Simulation summary

1. Ag2ZnSi2 [C2/m]: r²SCAN+D3(BJ)-ATM computed bandgap energy 0.00 eV
2. Cu3Si (tricopper silicide) [P6_3/mmc]: DFT-r2SCAN enthalpy of formation -0.05 eV/atom [measured: Cu3Si (phase not stated): formation enthalpy -13.6 kJ/mol]
3. Ni3In2Bi [P-6m2], Ni_Bi^0, supercell size: 36 atoms: HSE12 DOS near EF (about ±0.4 eV) 0.351 states/eV per atom
4. orthorhombic CoSe2 [Pnnm], (010) surface, 14.3 Å film: DFT (LDA) work function Φ 5.35 eV
5. Cu14ZnSn [Amm2], V_Cu^0 (site 5 of 7), 48 atoms per supercell, pure elements as reference: DFT-r2SCAN ΔEf 1.27 eV
6. Ni3Sn2(10-11) surface [R-3m], 17.6 Å thick: DFT-r2SCAN mean nearest-neighbour distance 2.516 Å, film thickness (nucleus to nucleus) 16.66 Å, minimum distance between any two atoms 2.371 Å
7. Zr4S5SeTe2 [Pm], sheet, 2 layers: r²SCAN+D3(BJ) (remark: doubtful) ionization potential (IP) 5.36 eV
8. CaIn3Bi2 [C2/c]: DFT-r2SCAN volume per atom 29.3 Å³ per atom
9. Nb7Mo5 [Cmmm], N_i^0, supercell size: 24 atoms: DFT-HSE06 DOS near EF (about ±0.4 eV) 0.545 states/eV per atom
10. Fe5Ni4 [I4/mmm], Ru_Fe (next to 4 Fe and 8 Ni), site fraction 1/15: DFT-r2SCAN DOS near EF (about ±0.4 eV) 0.671 states/eV per atom, spin polarization near EF -53.27 %, total magnetization of the cell 50.5 Bohr magnetons, largest local magnetic moment (spin contribution) 3.072 Bohr magnetons
11. Sc5SbTe5 [P-1], neutral Te vacancy (site 2 of 3), 33-atom cell, from the pure elements: DFT-PBEsol ΔEf 3.51 eV
12. Ca2LaZn3 [P4/mmm]: DFT-PBEsol elastic stiffness constant C33 63.88 GPa, elastic stiffness constant C44 31.59 GPa, ν (Hill average) 0.247, polycrystalline longitudinal sound velocity 3.923 km s⁻¹, transverse elastic wave velocity in the polycrystal 2.275 km s⁻¹, Debye temperature (elastic) 260.1 K
13. MgScCu2 [P63/mmc]: PET-OMat-S (machine-learned potential) arithmetic mean of the Voigt and Reuss shear moduli 28.27 GPa, E_VRH 75.59 GPa, elastic stiffness constant C11 112.2 GPa, elastic stiffness constant C12 62.37 GPa, elastic stiffness constant C13 50.96 GPa, elastic stiffness constant C33 143.4 GPa
14. EuIrSn2 [Cmcm], (001) surface, 11.2 Å film: HISS work function Φ 4.14 eV
15. PbCd2STe2(11-20) surface [P3m1], 11.7 Å thick: r²SCAN+SOC CBM depth below vacuum 3.63 eV
16. SnGeS3 [P2_1/c], freestanding sheet, 1 layer thick: DFT-HSE06 ionization potential (IP) 6.14 eV
17. Sc2Ag2C(11-20) surface [R-3m], 9.7 Å thick: r²SCAN+rVV10 work function Φ 3.07 eV
18. PtPdAgB [R3m]: DFT-PBEsol (remark: without LO-TO splitting) highest phonon wavenumber at q = 0 (without LO–TO splitting) 515 1/cm
19. Sr2SbSnAs [P-1], V_Sb^0, 30 atoms per supercell, pure elements as reference: PET-OMAD-S (machine-learned potential) ΔEf 1.34 eV
20. WMo2S5Te [Cm]: MGGAC (remark: doubtful) average electron effective mass 0.69 m0
21. Ca2Pt3PdAl4 [P-4m2]: DFT-r2SCAN DOS near EF (about ±0.4 eV) 0.460 states/eV per atom
22. Ga6P5Sb [Cm]: mBEEF harmonic mean of the directional hole effective masses 0.213 m0
23. SnSTe [Imma]: DFT-PBEsol DOS near EF (about ±0.4 eV) 0.275 states/eV per atom
24. CsKLi2Cd2O4 [Cm]: DFT-HSE06 enthalpy of formation -1.31 eV/atom